{"compound": "BaCaSe2", "space_group": "R-3m", "method": "r²SCAN+rVV10", "electron density of states mass [m_e]": 1.0, "effective density of conduction states at 300 K [per cm³]": 2.6e+19, "distance to the next conduction band [eV]": 2.69, "hole mass [m_e]": 0.75, "hole density of states mass [m_e]": 0.75, "effective density of valence states at 300 K [per cm³]": 1.6e+19}
{"compound": "NaCaMn2(HPO4)2(PO4)", "space_group": "C2/c", "method": "r²SCAN+U", "electron density of states mass [m_e]": 0.49, "effective density of conduction states at 300 K [per cm³]": 8.6e+18, "distance to the next conduction band of its spin [eV]": 0.78, "hole mass [m_e]": 3.8, "hole density of states mass [m_e]": 6.6, "effective density of valence states at 300 K [per cm³]": 4.3e+20}
{"compound": "Ba2F9KNi2", "space_group": "R3m", "method": "r²SCAN+U", "electron density of states mass [m_e]": 12, "effective density of conduction states at 300 K [per cm³]": 1.1e+21, "distance to the next conduction band of its spin [eV]": 0.05, "distance to the conduction bottom of the other spin [eV]": 0.03, "hole density of states mass [m_e]": 28, "effective density of valence states at 300 K [per cm³]": 3.7e+21}
{"compound": "Cr2CsGaO8", "space_group": "P-3m1", "method": "r2SCAN meta-GGA", "electron density of states mass [m_e]": 12, "effective density of conduction states at 300 K [per cm³]": 1.1e+21, "distance to the next conduction band [eV]": 0.00, "hole mass [m_e]": 2.8, "hole density of states mass [m_e]": 4.5, "effective density of valence states at 300 K [per cm³]": 2.4e+20}
{"compound": "CaFe3O12Si4", "space_group": "C2", "method": "r²SCAN+U", "electron density of states mass [m_e]": 1.2, "effective density of conduction states at 300 K [per cm³]": 3.2e+19, "distance to the next conduction band of its spin [eV]": 0.05, "hole mass [m_e]": 36, "hole density of states mass [m_e]": 15, "effective density of valence states at 300 K [per cm³]": 1.4e+21}
{"compound": "LuCu2ScO2Se2", "space_group": "P4mm", "method": "r2SCAN meta-GGA", "electron density of states mass [m_e]": 3.5, "effective density of conduction states at 300 K [per cm³]": 1.6e+20, "distance to the next conduction band [eV]": 0.69, "hole mass [m_e]": 0.79, "hole density of states mass [m_e]": 3.7, "effective density of valence states at 300 K [per cm³]": 1.8e+20}
{"compound": "Li2HgSnSe4", "space_group": "I-42m", "method": "r²SCAN+rVV10", "electron density of states mass [m_e]": 0.17, "effective density of conduction states at 300 K [per cm³]": 1.7e+18, "distance to the next conduction band [eV]": 1.97, "hole mass [m_e]": 0.84, "hole density of states mass [m_e]": 2.0, "effective density of valence states at 300 K [per cm³]": 6.9e+19}
{"compound": "Ca2MoNpO6", "space_group": "P2_1/c", "method": "r²SCAN+U", "electron density of states mass [m_e]": 10, "effective density of conduction states at 300 K [per cm³]": 8.4e+20, "distance to the next conduction band of its spin [eV]": 0.00, "distance to the conduction bottom of the other spin [eV]": 0.48, "hole mass [m_e]": 10, "hole density of states mass [m_e]": 4.1}
{"compound": "SrEr2S4", "space_group": "Pnma", "method": "r2SCAN meta-GGA", "electron density of states mass [m_e]": 0.58, "effective density of conduction states at 300 K [per cm³]": 1.1e+19, "distance to the next conduction band [eV]": 0.30, "hole mass [m_e]": 0.95, "hole density of states mass [m_e]": 1.4, "effective density of valence states at 300 K [per cm³]": 4.1e+19}
{"compound": "CrMg2S8Y3", "space_group": "R-3m", "method": "r2SCAN meta-GGA", "electron density of states mass [m_e]": 0.99, "effective density of conduction states at 300 K [per cm³]": 2.5e+19, "distance to the next conduction band of its spin [eV]": 0.30, "hole mass [m_e]": 1.6, "hole density of states mass [m_e]": 2.4, "effective density of valence states at 300 K [per cm³]": 9.4e+19}
{"compound": "Ba3BiP", "space_group": "P2_1/c", "method": "r²SCAN+rVV10", "electron density of states mass [m_e]": 0.38, "effective density of conduction states at 300 K [per cm³]": 5.8e+18, "distance to the next conduction band [eV]": 0.00, "hole mass [m_e]": 2.0, "hole density of states mass [m_e]": 5.2, "effective density of valence states at 300 K [per cm³]": 3e+20}
{"compound": "Cs6SI2Cl2", "space_group": "C2/m", "method": "r²SCAN+rVV10", "electron density of states mass [m_e]": 0.52, "effective density of conduction states at 300 K [per cm³]": 9.4e+18, "distance to the next conduction band [eV]": 1.47, "hole density of states mass [m_e]": 32, "effective density of valence states at 300 K [per cm³]": 4.6e+21, "distance to the next valence band [eV]": 0.00}
{"compound": "Mn2IBrCl2", "space_group": "R3m", "method": "r²SCAN+U+rVV10", "electron density of states mass [m_e]": 4.4, "effective density of conduction states at 300 K [per cm³]": 2.3e+20, "distance to the next conduction band of its spin [eV]": 0.70, "distance to the conduction bottom of the other spin [eV]": 0.06, "hole mass [m_e]": 1.2, "hole density of states mass [m_e]": 2.0}
{"compound": "Ag3VTe4", "space_group": "Pmn21", "method": "r²SCAN+rVV10", "electron density of states mass [m_e]": 4.3, "effective density of conduction states at 300 K [per cm³]": 2.3e+20, "distance to the next conduction band [eV]": 0.00, "hole mass [m_e]": 0.46, "hole density of states mass [m_e]": 0.47, "effective density of valence states at 300 K [per cm³]": 8.1e+18}
{"compound": "Y2CClF", "space_group": "P3m1", "method": "r²SCAN+rVV10", "electron density of states mass [m_e]": 1.8, "effective density of conduction states at 300 K [per cm³]": 6.3e+19, "distance to the next conduction band [eV]": 2.77, "hole mass [m_e]": 3.8, "hole density of states mass [m_e]": 9.9, "effective density of valence states at 300 K [per cm³]": 7.8e+20}
{"compound": "K3O8P2Tm", "space_group": "P2_1/m", "method": "r2SCAN meta-GGA", "electron density of states mass [m_e]": 0.53, "effective density of conduction states at 300 K [per cm³]": 9.6e+18, "distance to the next conduction band [eV]": 0.57, "hole mass [m_e]": 9.9, "hole density of states mass [m_e]": 16, "effective density of valence states at 300 K [per cm³]": 1.6e+21}
{"compound": "FNaO4PY", "space_group": "C2/m", "method": "r2SCAN meta-GGA", "electron density of states mass [m_e]": 0.53, "effective density of conduction states at 300 K [per cm³]": 9.6e+18, "distance to the next conduction band [eV]": 0.65, "hole mass [m_e]": 7.8, "hole density of states mass [m_e]": 13, "effective density of valence states at 300 K [per cm³]": 1.1e+21}
{"compound": "AgCNH2S2", "space_group": "I-42d", "method": "r2SCAN meta-GGA", "electron density of states mass [m_e]": 1.2, "effective density of conduction states at 300 K [per cm³]": 3.3e+19, "distance to the next conduction band [eV]": 0.35, "hole mass [m_e]": 2.8, "hole density of states mass [m_e]": 7.9, "effective density of valence states at 300 K [per cm³]": 5.5e+20}
{"compound": "CaCr2O4", "space_group": "Pmmn", "method": "r²SCAN+U", "electron density of states mass [m_e]": 7.9, "effective density of conduction states at 300 K [per cm³]": 5.6e+20, "distance to the next conduction band of its spin [eV]": 0.00, "hole mass [m_e]": 11, "hole density of states mass [m_e]": 12, "effective density of valence states at 300 K [per cm³]": 1.1e+21}
{"compound": "K3TbBi2Te6", "space_group": "C2/m", "method": "r²SCAN+rVV10", "electron density of states mass [m_e]": 0.88, "effective density of conduction states at 300 K [per cm³]": 2.1e+19, "distance to the next conduction band [eV]": 0.35, "hole mass [m_e]": 1.0, "hole density of states mass [m_e]": 5.7, "effective density of valence states at 300 K [per cm³]": 3.4e+20}
{"compound": "CaBO2(OH)", "space_group": "P21", "method": "r2SCAN meta-GGA", "electron density of states mass [m_e]": 0.54, "effective density of conduction states at 300 K [per cm³]": 1e+19, "distance to the next conduction band [eV]": 0.82, "hole mass [m_e]": 2.3, "hole density of states mass [m_e]": 3.4, "effective density of valence states at 300 K [per cm³]": 1.5e+20}
{"compound": "PbGe(PO4)2", "space_group": "C2/m", "method": "r2SCAN meta-GGA", "electron density of states mass [m_e]": 0.64, "effective density of conduction states at 300 K [per cm³]": 1.3e+19, "distance to the next conduction band [eV]": 0.51, "hole mass [m_e]": 1.9, "hole density of states mass [m_e]": 2.6, "effective density of valence states at 300 K [per cm³]": 1.1e+20}
{"compound": "Li2AgVS4", "space_group": "P-42m", "method": "r²SCAN+rVV10", "electron density of states mass [m_e]": 3.5, "effective density of conduction states at 300 K [per cm³]": 1.6e+20, "distance to the next conduction band [eV]": 0.01, "hole mass [m_e]": 1.4, "hole density of states mass [m_e]": 3.3, "effective density of valence states at 300 K [per cm³]": 1.5e+20}
{"compound": "ordered Cs0.5Rb0.5O2", "space_group": "C2/m", "method": "r2SCAN meta-GGA", "electron density of states mass [m_e]": 2.0, "effective density of conduction states at 300 K [per cm³]": 7.2e+19, "distance to the next conduction band of its spin [eV]": 0.21, "distance to the conduction bottom of the other spin [eV]": 3.63, "hole mass [m_e]": 4.7, "hole density of states mass [m_e]": 3.5}
{"compound": "B4F2O5", "space_group": "C2/m", "method": "r²SCAN+rVV10", "electron density of states mass [m_e]": 1.2, "effective density of conduction states at 300 K [per cm³]": 3.1e+19, "distance to the next conduction band [eV]": 1.45, "hole mass [m_e]": 2.2, "hole density of states mass [m_e]": 5.6, "effective density of valence states at 300 K [per cm³]": 3.3e+20}
{"compound": "Ag3Ca4CsF12", "space_group": "Im-3", "method": "r2SCAN meta-GGA", "electron density of states mass [m_e]": 0.62, "effective density of conduction states at 300 K [per cm³]": 1.2e+19, "distance to the next conduction band [eV]": 2.20, "hole density of states mass [m_e]": 47, "effective density of valence states at 300 K [per cm³]": 8e+21, "distance to the next valence band [eV]": 0.00}
{"compound": "BaLaMnO6Sn", "space_group": "Cm", "method": "r²SCAN+U", "electron density of states mass [m_e]": 1.1, "effective density of conduction states at 300 K [per cm³]": 3.1e+19, "distance to the next conduction band of its spin [eV]": 2.82, "distance to the conduction bottom of the other spin [eV]": 1.78, "hole mass [m_e]": 1.1, "hole density of states mass [m_e]": 0.84}
{"compound": "double perovskite O6SbSr2Y", "method": "r2SCAN meta-GGA", "electron density of states mass [m_e]": 0.45, "effective density of conduction states at 300 K [per cm³]": 7.6e+18, "distance to the next conduction band [eV]": 0.10, "hole mass [m_e]": 7.7, "hole density of states mass [m_e]": 15, "effective density of valence states at 300 K [per cm³]": 1.4e+21}
{"compound": "AgCsSe3U", "space_group": "Cmcm", "method": "r²SCAN+rVV10", "electron density of states mass [m_e]": 5.9, "effective density of conduction states at 300 K [per cm³]": 3.6e+20, "distance to the next conduction band of its spin [eV]": 0.00, "distance to the conduction bottom of the other spin [eV]": 0.93, "hole mass [m_e]": 1.8, "hole density of states mass [m_e]": 1.6}
{"compound": "ordered W0.5Mo0.5S2", "space_group": "P-6m2", "method": "r²SCAN+rVV10", "electron density of states mass [m_e]": 2.3, "effective density of conduction states at 300 K [per cm³]": 9e+19, "distance to the next conduction band [eV]": 0.37, "hole mass [m_e]": 0.73, "hole density of states mass [m_e]": 0.72, "effective density of valence states at 300 K [per cm³]": 1.5e+19}
{"compound": "Ag2KSe4Ta", "space_group": "Ama2", "method": "r²SCAN+rVV10", "electron density of states mass [m_e]": 2.4, "effective density of conduction states at 300 K [per cm³]": 9.2e+19, "distance to the next conduction band [eV]": 0.10, "hole mass [m_e]": 1.4, "hole density of states mass [m_e]": 2.7, "effective density of valence states at 300 K [per cm³]": 1.1e+20}
{"compound": "As2Cs4S5", "space_group": "Cm", "method": "r²SCAN+rVV10", "electron density of states mass [m_e]": 2.0, "effective density of conduction states at 300 K [per cm³]": 7e+19, "distance to the next conduction band [eV]": 0.18, "hole mass [m_e]": 6.6, "hole density of states mass [m_e]": 7.1, "effective density of valence states at 300 K [per cm³]": 4.8e+20}